Calculated properties

VNi3, (10-10) film, about 8 Å thick, with Co for the outermost Ni
functional: DFT-PBEsol
remark: doubtful
mean distance to the nearest neighbour: 2.402 Å
height between the outermost atoms: 6.874 Å
distance from a replaced site to the nearest atom of the rest of the film: 2.392 Å